Computed values

tetragonal CaSc2Pt3 (P4/mmm) by HSE12s => bulk modulus 101 GPa